Crystal, Symmetry, Case, Theory, Remark, Result, experimental value
Sn2Si5C, I-4, -, r²SCAN, -, atomic volume 20 A^3/atom, -
Cs2NpCl6, Fm-3m, -, MS-PBEl, -, formation energy per atom -1.9 eV/atom, Cs2NpCl6 (P-3m1): formation enthalpy = -1976.2 kJ/mol (298.15 K)
PtBi2SnO6, R3, -, PBEsol, -, density of states within about 0.2 eV of the Fermi energy 0.381 states/eV per atom, -
Ni5PdGe3, Amm2, -, SCAN+rVV10, -, density of states within about 0.2 eV of the Fermi energy 0.279 states/eV per atom, -
InGa4P2As3, Imm2, -3% uniaxial strain along [010], GLLB-SC, -, "computed direct gap Eg,dir 1.257 eV", -
infinite-layer YNiO2, P4/mmm, -, LDA, -, computed bandgap energy 0.0 eV, -
AgSbF6, Fm-3m, -, PBEsol, -, CBM effective mass 0.57 m₀, -
C13H10N4O5, C2, -, HISS, -, computed bandgap energy 3.3 eV, -
LaAgZn2, Fm-3m, -, HSE06, doubtful: it includes the strain energy of another functional's geometry, formation energy per atom -0.3 eV/atom, -
TaS2, Pa-3, -, r2SCAN+D3(BJ), -, formation energy per atom -0.9 eV/atom, TaS2 (phase not stated): formation enthalpy = -1.223 eV/atom (298.15 K)
TiCo5, Cm, "+1.5% biaxial strain in the (010) plane, other dimensions held", PBEsol+DMFT, -, largest lasting magnetic moment of any d shell in the paramagnetic regime 0.551 Bohr magnetons; max. instantaneous d moment 1.628 Bohr magnetons; ratio of the quasiparticle effective mass to the band mass 1.821, -
NbVZr2Ti4As4, Amm2, -, HSE06, doubtful: it includes the strain energy of another functional's geometry, formation energy per atom -0.9 eV/atom, -
Sn2CdS3, Cmmm, Amm2 order, MACE-MPA-0 (machine-learned potential), -, atomic volume 24 A^3/atom, -
NbCo4Ti5, P4/mmm, at 9 GPa, HSE06, -, net spin moment 0.3 μB per atom, -
SrCd2Hg6, Immm, -, HSE06, -, atomic volume 26 A^3/atom, -
TiPtTe4, P2/m, -, r2SCAN+D3(BJ), -, density of states within about 0.2 eV of the Fermi energy 0.515 states/eV per atom, -